DFT results

Compound  Case  Functional  Remark  Result
hydroxylated (101) face of α-cristobalite SiO2 with 4.9 OH nm⁻² present as single silanols  band of the O-H stretch of hydrogen-bonded OH bonded to Si (the higher in wavenumber of 2 such; one mode per cell) at the reacting site after the step O-H* + Hf(OiPr)4 → O-Hf(OiPr)3* + iPrOH, supercell cross-section 1.6 nm²  r2SCAN+rVV10  the product may have lower forms  mean bond distance of the stretching bonds 0.977 Å; Cartesian force constant of the bonded pair projected onto the bond axis 42.5 eV/Å²; H-bond contact distance between H and O 1.94 Å
β-Si3N4(0001) with surface densities of 6.0 nm⁻² for NH2 and 6.0 nm⁻² for NH  band of the symmetric N-C stretch of CH3 bonded to N (3 modes per cell) at the reacting site after the step N-H* + Hf(NMe2)4 → N-Hf(NMe2)3* + HNMe2, supercell cross-section 1.5 nm²  r2SCAN+rVV10  the product may have lower forms  mean bond distance of the stretching bonds 1.449 Å; Cartesian force constant of the bonded pair projected onto the bond axis 19.8 eV/Å²; weight of the assigned motion in the band 68 %
Si(001)-2×1 with all other surface sites capped by H  band of the symmetric C-H stretch of CH3 bonded to Si (one mode per cell) at the reacting site after the step SiH3CH3(g) → SiH3* + CH3* (at the two atoms of one dimer (bare Si and bare Ge)), supercell cross-section 2.4 nm²  rev-vdW-DF2  the product may have lower forms  mean bond distance of the stretching bonds 1.103 Å